formula  space group  system  functional  remark  result
La2IrAuC  P4/mmm  197Au Mössbauer spectrum  DFT-r2SCAN  -  Mössbauer quadrupole splitting of gold -0.75 mm/s; principal component of the electric field gradient at the gold site -7.07 ×10²¹ V/m²; Au quadrupolar asymmetry parameter η$_{Q}$ 0.00
Fe5Si3  Cmmm  -  r2SCAN + spin-orbit coupling  -  magnetocrystalline anisotropy K 0.067 MJ/m³; magnetic anisotropy energy (MAE) 0.012 meV per magnetic atom
MgHg$_{2}$S$_{3}$  #36  -  r2SCAN+rVV10  -  single-axis rms displacement u$_{rms}$ (Mg, 298 K) 0.129 Å; single-axis rms displacement u$_{rms}$ (Hg, 298 K) 0.183 Å; single-axis rms displacement u$_{rms}$ (S, 298 K) 0.133 Å
Rh$_{2}$PtInB  #123  -  DFT-r2SCAN  -  Rh quadrupolar asymmetry parameter η$_{Q}$ 0.28; principal component of the electric field gradient at the platinum site -18.8 ×10²¹ V/m²; Pt quadrupolar asymmetry parameter η$_{Q}$ 0.00
Li3MgHg2  P-3m1  -  DFT-r2SCAN  -  principal component of the electric field gradient at the mercury site 7.49 ×10²¹ V/m²; Hg quadrupolar asymmetry parameter η$_{Q}$ 0.00
a-Al$_{0.9}$Ti$_{0.1}$O$_{1.55}$/gallium nitride stack  -  -  DFT-r2SCAN  a learned potential made the glass  mass density of the insulator 2.996 g/cm3; high-frequency dielectric constant of the insulator 2.856
γ′-V$_{2}$O$_{5}$  #62  -  DFT-r2SCAN  -  hole polaron effective mass 5.9 m₀
La$_{2}$YMg$_{3}$Ir$_{2}$Pt  #38  193Ir Mössbauer effect  DFT-r2SCAN  -  Mössbauer quadrupole splitting of iridium 2.82 mm/s; principal component of the electric field gradient at the iridium site 17.1 ×10²¹ V/m²; Ir quadrupolar asymmetry parameter η$_{Q}$ 0.65
TlCuCrS$_{3}$  #11  -  r2SCAN + spin-orbit coupling  -  orbital moment μ$_{L}$ of Tl with magnetisation parallel to [403] 0.004 Bohr magnetons; orbital moment μ$_{L}$ of Cu with magnetisation parallel to [403] 0.014 Bohr magnetons; orbital moment μ$_{L}$ of Cr with magnetisation parallel to [403] -0.021 Bohr magnetons; orbital moment μ$_{L}$ of Tl for b-axis magnetisation 0.004 Bohr magnetons; orbital moment μ$_{L}$ of Cu for b-axis magnetisation 0.018 Bohr magnetons; orbital moment μ$_{L}$ of Cr for b-axis magnetisation -0.020 Bohr magnetons
ZrMn$_{2}$Al$_{10}$  #63  -  DFT-r2SCAN  -  average Mn Bader charge -3.28 e; average Al Bader charge 0.52 e
YIrZn$_{2}$  #62  193Ir Mössbauer effect  DFT-r2SCAN  -  Mössbauer quadrupole splitting of iridium 5.46 mm/s; principal component of the electric field gradient at the iridium site 35.0 ×10²¹ V/m²; Ir quadrupolar asymmetry parameter η$_{Q}$ 0.26
Ba$_{4}$Bi$_{2}$O  #107  -  r2SCAN + spin-orbit coupling  The undoped crystal's own electrons and holes change the coefficient by 10 μV/K or more up to 10¹⁸ per cm³ at 600 K and up to 10¹⁹ at 900 K, and the second set's often at heavier doping and lower temperature too. Those values hang on the gap, and on giving electrons and holes the same relaxation time. r2SCAN usually makes a gap too narrow. HSE06 gives these bands a gap of 0.49 eV  S$_{undoped}$(300 K) with DOS scattering 19 μV K⁻¹; S$_{undoped}$(600 K) with DOS scattering 8 μV K⁻¹